Calculated properties

1. tetragonal Y₅RhAu₄ (No. 123), (1 1 0)-oriented surface, 10.0 Å thin film: DFT-PBEsol (remark: doubtful) density of electronic states g(E) within roughly 0.2 eV on either side of the Fermi level 0.742 states/eV per atom
2. monoclinic In₂Ge₂O₇, Cu dopant on a Ge site, substitution level 1/6: hybrid DFT (HSE06) computed width of the largest electronic gap close to E_F 1.823 eV, computed gap between the highest occupied and lowest unoccupied levels 1.823 eV, total magnetic moment per cell 1 Bohr magnetons, max. atomic spin moment m_s 0.346 Bohr magnetons; vs measured: undoped In2Ge2O7 (C2/m): band gap = 4.43 eV
3. tetragonal BaCuAlSi₂ (No. 119): HSE12 density of electronic states g(E) within roughly 0.4 eV on either side of the Fermi level 0.155 states/eV per atom
4. CsLu2Br7 (Cmmm): LAK (remark: doubtful: it includes the strain energy of another functional's geometry) formation energy from the elements -2.18 eV/atom
5. Cu2GeS3 (Cmc21), (110) surface, 11.1 Å film: DFT-PBEsol ionisation energy 5.17 eV
6. monoclinic Sc₈FeCu₂ (No. 12), (1 1 0)-oriented surface, 13.4 Å thin film: DFT-PBEsol electron work function 3.23 eV
7. rhombohedral NaAg₂AlF₆ (No. 148), neutral interstitial H, 30-atom host supercell: hybrid DFT (HSE06) computed gap between the highest occupied and lowest unoccupied levels 1.598 eV, total magnetic moment per cell 1 Bohr magnetons, max. atomic spin moment m_s 0.221 Bohr magnetons
8. monoclinic Rb₃As₂ (No. 15), Ba dopant on a Rb site (10-fold site), substitution level 1/18: DFT-PBEsol density of electronic states g(E) within roughly 0.4 eV on either side of the Fermi level 0.771 states/eV per atom
9. tetragonal Ti₂In₃ (No. 83): DFT-PBEsol formation energy from the elements -0.18 eV/atom
10. trigonal HfSnPtS₆ (No. 149), two-dimensional crystal, 1L: optB88-vdW E_vac − E_CBM 5.06 eV
11. rhombohedral ordered InTe₀.₄Se₀.₄S₀.₂ (No. 160): DFT-PBEsol lowest optical phonon frequency at Γ (imaginary shown as negative) 35.01 cm^-1
12. rhombohedral ordered Cd₀.₅Hg₀.₅S₀.₅Te₀.₅ (No. 160), neutral vacant Te site (next to 3 Cd and 1 Hg), pure-element reservoirs, 32-atom supercell: DFT (LDA) (remark: doubtful: it includes the strain energy of another functional's geometry) energy of formation 2.13 eV